{"formula": "Zr2Ti4CrN7", "sg": "I4/mmm", "xc": "DFT (PBEsol)", "remark": "not the ground state", "cell parameter a [Å]": 3.064, "lattice parameter c [Å]": 29.98}
{"formula": "kusachiite (Bi₂CuO₄)", "case": "Si-on-Cu substitution, 1 out of 4", "xc": "DFT (r2SCAN)", "remark": "not the ground state", "cell parameter a [Å]": 8.520, "lattice parameter c [Å]": 5.855, "average nearest-neighbor distance at the 4-coordinate dopant site [Å]": 1.710, "relative variation of the volume per atom [%]": 0.665}
{"formula": "beta-CuCNS", "sg": "R3m, #160", "case": "I-on-S substitution, 1 out of 8", "xc": "hybrid DFT (HSE06)", "cell parameter a [Å]": 3.944, "lattice parameter c [Å]": 16.65, "average distance from the dopant site to its nearest neighbor [Å]": 2.513, "relative variation of the volume per atom [%]": 4.324}
{"formula": "LaRh₆Ge₃As", "sg": "P6̄m2, #187", "case": "Ga-on-Ge substitution, 1 out of 9", "xc": "DFT (r2SCAN)", "cell parameter a [Å]": 7.163, "lattice parameter c [Å]": 3.902, "average nearest-neighbor distance at the 6-coordinate dopant site [Å]": 2.564, "relative variation of the volume per atom [%]": 0.016}
{"formula": "wurtz-stannite Ag₂CdGeS₄", "case": "Mo-on-Ag substitution, 1 out of 8", "xc": "DFT (r2SCAN)", "cell parameter a [Å]": 7.821, "b lattice parameter [Å]": 6.974, "lattice parameter c [Å]": 6.767, "average nearest-neighbor distance at the 4-coordinate dopant site [Å]": 2.315, "relative variation of the volume per atom [%]": 0.246}
{"formula": "Sr₁₉LaPd₈In₄", "sg": "Cm, #8", "xc": "DFT (r2SCAN)", "cell parameter a [Å]": 15.39, "b lattice parameter [Å]": 11.86, "lattice parameter c [Å]": 11.81}
{"formula": "β-Y₂Si₂O₇", "sg": "C2/m, #12", "case": "Bi-on-Y substitution, 1 out of 6", "xc": "hybrid DFT (HSE06)", "cell parameter a [Å]": 6.901, "b lattice parameter [Å]": 9.043, "lattice parameter c [Å]": 4.731, "average nearest-neighbor distance at the 6-coordinate dopant site [Å]": 2.364, "relative variation of the volume per atom [%]": 1.040}
{"formula": "PtIn₂", "sg": "Fm3̄m, #225", "case": "Ga-on-In substitution, 2.5% Ga substitution", "xc": "DFT (r2SCAN)", "cell parameter a [Å]": 6.394, "average nearest-neighbor distance at the 4-coordinate dopant site [Å]": 2.652, "relative variation of the volume per atom [%]": -0.450}